DFT results

Bi2Sb2SeTe5 (Cm) by PET-MAD-S 1.6+D3(BJ) (machine-learned potential) (remark: without LO-TO splitting) => top zone-centre optical mode 179 cm^-1
Ag2Al5Cu2Ir (Cm) by r2SCAN meta-GGA => average Ir-site bond length (11 nearest neighbors) 2.663 Å